Ga2Mn2S5 (0001) (P-3m1, No. 164), S termination above Ga, from the bulk band edges
functional: HSE06
VBM depth below vacuum: 5.16 eV

Ba3FeN3 (P63/m), (10-11) surface, ending in Ba over Ba and N, from the bulk band edges
functional: HSE06
VBM depth below vacuum: 1.87 eV

NaKGeO3 (100) (Pna2_1, No. 33), Na (out of KNaGeO) termination above O, KGeO (out of KNaGeO), O, O and KNaGeO, from the bulk band edges
functional: r²SCAN
VBM depth below vacuum: 4.71 eV

CsSH (101) (I4/m, No. 87), Cs termination above CsS2H, from the bulk band edges
functional: HSE06
VBM depth below vacuum: 5.27 eV

NaCl-type CsH (110), CsH termination above CsH, from the bulk band edges
functional: r2SCAN+rVV10
VBM depth below vacuum: 3.42 eV

Ba2SeS (R-3m), (21-34) surface, ending in Ba2SeS over Ba2SeS, from the bulk band edges
functional: r2SCAN+rVV10
VBM depth below vacuum: 4.62 eV

NiMnSc2O6 (P21/c), (001) surface, ending in half a plane of Sc2O2 over O, from the bulk band edges
functional: HSE06
VBM depth below vacuum: 5.44 eV

Ag2Al2Te3Se (C2), (20-1) surface, ending in Ag over Se, from the bulk band edges
functional: r2SCAN+rVV10
VBM depth below vacuum: 5.44 eV

ordered AlSb0.5As0.5 (001) (I-42d, No. 122), a half-occupied layer of Al termination above SbAs, from the bulk band edges
functional: r2SCAN+rVV10
VBM depth below vacuum: 5.52 eV

MgLa2O4 (101) (I4/mmm, No. 139), MgO termination above O, from the bulk band edges
functional: r²SCAN
VBM depth below vacuum: 5.26 eV

andalusite-type Al2GeO5 (121), Al (out of AlO) termination above 2 O (out of Al2Ge2O7), Al, O, Al2Ge2O5 (out of Al2Ge2O7), O (out of AlO) and O, from the bulk band edges
functional: r²SCAN
VBM depth below vacuum: 7.59 eV

ordered BaHf0.125Ti0.875O3 (110) (I4mm, No. 107), a half-occupied layer of O termination above Ba4HfTi3O4, from the bulk band edges
functional: HSE06
VBM depth below vacuum: 7.01 eV

ordered Hg0.5Zn0.5S (010) (Pmc2_1, No. 26), HgS termination above Zn, from the bulk band edges
functional: r²SCAN
VBM depth below vacuum: 5.92 eV

ordered CuIn0.5Ga0.5Se2 (101) (I-4, No. 82), Cu termination above Se and Cu, from the bulk band edges
functional: r²SCAN
VBM depth below vacuum: 5.07 eV

ScCuOSe (101) (P4/nmm, No. 129), Se termination above CuO, from the bulk band edges
functional: HSE06
VBM depth below vacuum: 6.02 eV

InAgTeSe (11-1) (Cc, No. 9), Se termination above In, from the bulk band edges
functional: r2SCAN+rVV10
VBM depth below vacuum: 5.45 eV